Computed values

Rh(acac)(CO)$_2$ coadsorbed with preadsorbed H (11.2 per nm²) on Rh(211), 1.78 nm² cell, acac: acetylacetonate
functional: rev-vdW-DF2
longest rhodium-carbon bond length in the adsorbate: 2.03 Å

atomic Cl on NbSi$_2$(10-12), Si termination, precovered by 13.7 Si per nm², lateral cell area: 1.53 nm²
functional: rev-vdW-DF2
remark: this method missed its lab check on clean surfaces; the surface itself rearranges; the layer has a lower arrangement that the search missed
binding energy to the surface (negative if bound): -3.68 eV
adsorption energy relative to that on the clean surface (positive = destabilized): 0.04 eV

antipolar Pbca-ZrO$_2$ with 12.5% of the host cations replaced by lanthanum and 3.12% of the oxygen sites left vacant to compensate, coherent with the (111) plane of the polar phase at +2% biaxial strain, in its own most stable orientation, one SQS supercell (Zr$_{28}$La$_4$O$_{62}$)
functional: DFT-LDA
remark: not checked against measurements
total energy minus that of the monoclinic film: -33.2 meV per formula unit

bare In$_{0.5}$Ga$_{0.5}$As(110) following chlorine adsorption, 12.3 × 10¹⁴ cm⁻² Cl added, removal of one surface atom as InCl3(g), A = 1.46 nm² per surface cell
functional: HSE06//r²SCAN+rVV10
remark: not checked against measurements; a rebuilt layer, which a real surface needn't reach; an upper bound; the alloy is an ordered stand-in
ΔE$_{removal}$ at the most favorable site found, with any ligands drawn from the surface: 2.34 eV